DFT results

Calculations on KHI2 in I4/mcm with r2SCAN (remark: doubtful: two programs disagree under PBEsol) yield an electron effective mass m* of 0.77 m_0.

With mTASK, we obtain for Cs2I3Br in Cm (remark: doubtful) an electron effective mass m* of 2.01 m_0.

With LDA, we obtain for NaLiAu2Br4 in P2/m, monoclinic an electron effective mass m* of 0.40 m_0.

With PBEsol, we obtain for Cs2K2ZnSb2 in R-3m, rhombohedral an electron effective mass m* of 0.25 m_0.

With r2SCAN, we obtain for Rb2SnBr2Cl4 in I4/mmm, tetragonal an electron effective mass m* of 0.47 m_0.

Calculations on Ba3As2S8 in P-3m1, trigonal with PBEsol+D3(BJ) yield an electron effective mass m* of 0.27 m_0.

Calculations on Mg2TaN3 in C2/m, monoclinic with optPBE-vdW yield an electron effective mass m* of 0.41 m_0.

With optB88-vdW, we obtain for C7NH3Se in P1, triclinic (remark: doubtful) an electron effective mass m* of 0.47 m_0.

With r2SCAN+D3(BJ)-ATM, we obtain for ScIn3GaN5 in Imm2 an electron effective mass m* of 0.13 m_0.

With r2SCAN, we obtain for La2In2Zn2TeSe5 in Pm, monoclinic an electron effective mass m* of 0.32 m_0.

With HISS, we obtain for RbMgRhCl6 in P312, trigonal (remark: doubtful) an electron effective mass m* of 5.21 m_0.

Calculations on Ca4Ag2BiSbS8 in C2/m, monoclinic with TM (remark: doubtful) yield an electron effective mass m* of 0.34 m_0.